First-principles data

Compound	Space group	Case	Method	Remark	Result
Y₂AsTe	R3̄m	-	TM	doubtful	density of states within about 0.2 eV of the Fermi level 0.371 states/eV per atom; mean Fermi velocity 6.179 10⁵ m/s
TaTi4W5	P4/mmm	-	DFT-LDA	-	density of states within about 0.2 eV of the Fermi level 1.454 states/eV per atom
Co₂AuSn	P4/mmm	+2% biaxial strain in the (100) plane	GGA-PBEsol	-	density of states within about 0.2 eV of the Fermi level 0.855 states/eV per atom; mean Fermi velocity 1.896 10⁵ m/s; spin polarisation near the Fermi level -65.40 %; largest spin moment on one atom 0.691 μB; energy relative to the unstrained cell 9.757 meV/atom; mean in-plane stress, positive in tension 5.254 GPa
ScHfCoNi	F4̄3m	+2.25% shear strain between [001] and [110]	HSE	-	density of states within about 0.2 eV of the Fermi level 0.515 states/eV per atom; mean Fermi velocity 5.360 10⁵ m/s; energy relative to the unstrained cell 1.601 meV/atom; shear stress 1.434 GPa
gamma-Nb4N3	I4/mmm	-0.75% uniaxial strain along [110]	r²SCAN	-	density of states within about 0.2 eV of the Fermi level 0.363 states/eV per atom; energy relative to the unstrained cell 0.896 meV/atom; uniaxial stress, positive in tension -3.063 GPa
Ti4IrCo	P4/mmm	+3.6% shear strain between [100] and [001]	vdW-DF	-	density of states within about 0.2 eV of the Fermi level 0.612 states/eV per atom; spin polarisation near the Fermi level 3.47 %
Pd₆CuAu	P2/m	-	LAK	-	density of states within about 0.2 eV of the Fermi level 1.367 states/eV per atom
Hf₂NbMo₃	R3̄m	-	r²SCAN+SOC	-	density of states within about 0.2 eV of the Fermi level 0.561 states/eV per atom
MoCo₄Pt	F4̄3m	+2% biaxial strain in the (001) plane	GGA-PBEsol	-	density of states within about 0.2 eV of the Fermi level 1.643 states/eV per atom; spin polarisation near the Fermi level -56.75 %; largest spin moment on one atom 0.938 μB; magnetocrystalline anisotropy (positive for an easy axis) -0.038 meV/atom; magnetocrystalline anisotropy per volume (positive for an easy axis) -0.518 MJ/m³; orbital moment of the most magnetic element 0.044 μB
Cu4AgSn	C2	-	GGA-PBEsol	-	density of states within about 0.2 eV of the Fermi level 0.277 states/eV per atom
Hf2Ti4PdSb	Pm	-	GGA-PBEsol	-	density of states within about 0.2 eV of the Fermi level 0.959 states/eV per atom
NbCo2Al	P4/mmm	-	AM05	-	density of states within about 0.2 eV of the Fermi level 0.718 states/eV per atom; mean Fermi velocity 3.894 10⁵ m/s
Mg₂RhAl₃	R3̄m	-	HSE	-	density of states within about 0.2 eV of the Fermi level 0.272 states/eV per atom; shear modulus (Hill average) 65.18 GPa; Young's modulus (Hill average) 160.2 GPa; elastic constant C11 173.0 GPa; elastic constant C12 48.00 GPa; elastic constant C13 56.68 GPa
V₂Ru₃	I4/mmm	-	DFT-LDA	-	density of states within about 0.2 eV of the Fermi level 0.860 states/eV per atom
SrVMnP₂	I4̄m2	-	rVV10	doubtful	density of states within about 0.2 eV of the Fermi level 0.585 states/eV per atom; spin polarisation near the Fermi level -35.40 %; shear modulus (Hill average) 32.31 GPa; Young's modulus (Hill average) 83.03 GPa; elastic constant C11 95.20 GPa; elastic constant C12 47.78 GPa
Zn₃SiO	Imma	-	N12	-	density of states within about 0.2 eV of the Fermi level 0.166 states/eV per atom
Zr₂NbFe₂	Immm	-	r²SCAN	-	density of states within about 0.2 eV of the Fermi level 0.918 states/eV per atom
Ca₂NiAu₃Ga₄	P4̄m2	+2.4% biaxial strain in the (100) plane	GGA-PBEsol	-	density of states within about 0.2 eV of the Fermi level 0.497 states/eV per atom; mean in-plane stress, positive in tension 2.249 GPa
Mn4NiC2As	P-6m2	-	HISS	-	density of states within about 0.2 eV of the Fermi level 0.361 states/eV per atom; spin polarisation near the Fermi level -25.89 %; largest spin moment on one atom 3.043 μB
In₃PAs₂	P4/mmm	on the lattice of In3PSb2	HSE	-	density of states within about 0.2 eV of the Fermi level 0.498 states/eV per atom
La₃In₄Ge₂	C2/m	+1.5% biaxial strain in the (001) plane	GGA-PBEsol	-	density of states within about 0.2 eV of the Fermi level 0.428 states/eV per atom; energy relative to the unstrained cell 5.996 meV/atom; mean in-plane stress, positive in tension 2.281 GPa
RbDyO₂	R3̄m	-	GGA-PBEsol	doubtful: the average over energy may be far from the value at the Fermi level itself, and can even change the other way	density of states within about 0.2 eV of the Fermi level 1.257 states/eV per atom
A15 Nb₃Al	-	-0.5% uniaxial strain along [001]	TASK	-	density of states within about 0.2 eV of the Fermi level 1.341 states/eV per atom
Pt₃In	I4/mmm	+0.8% uniaxial strain along [110]	WC	-	density of states within about 0.2 eV of the Fermi level 0.902 states/eV per atom; mean Fermi velocity 3.302 10⁵ m/s